| Crystal | Case | Method | Remark | Result |
|---|---|---|---|---|
| Co solute at the fcc Ir Σ3 (111)[1-10] STGB (coherent twin) | on Ir sites, solute coverage 5.21 atoms/nm² | LDA | - | Co solute magnetic moment 1.02 μB |
| formation of [Sn(CH<sub>2</sub>N<sub>5</sub>)(CH<sub>3</sub>N<sub>5</sub>)(OH)] and 2 H<sub>2</sub>O from [Sn(CH<sub>3</sub>N<sub>5</sub>)(OH)(H<sub>2</sub>O)<sub>2</sub>]⁺ and CH<sub>2</sub>N<sub>5</sub>⁻ in aqueous solution | ligand, in any protonation state: 5-aminotetrazolate | DLPNO-CCSD(T)/CBS//B3LYP-D4 plus ωB97M-V/SMD solvation with no outer waters | the same calculation in ωB97M-V/SMD missed its lab check; the method's mean absolute error on like measurements is 9.5 log units | binding constant expressed as log10 K at 25 °C 6.7 |
| non-crystalline HfOF<sub>2</sub> | reaction Hf* + CO(g) → Hf(CO)* at a top Hf atom (originally bonded to 6 F), periodic surface cell, 1.39 nm² in area | ωB97M-V//r2SCAN+rVV10 | not checked against measurements; a state may be metastable; one site of one small amorphous model | reaction energy of the ligand's uptake -0.47 eV |
| O vacancy with 2 added H atoms near the amorphous Al<sub>2</sub>O<sub>3</sub>/amorphous SiO<sub>2</sub> interface | 0.5 Å deep in a-SiO<sub>2</sub>, measured from interface 1 | HSE06 | one site in one model | net spin moment, q = -2 0.00 μB |